At the r2SCAN+rVV10 level, ordered Mo0.5W0.5IrRh3Ni3 in I-42m, no. 121 shows a calculated band gap of 0.00 eV.
According to HSE12s, Fe5Co in P2/m (remark: doubtful: the cell isn't fully relaxed) has a net moment of 2.94 μB/atom.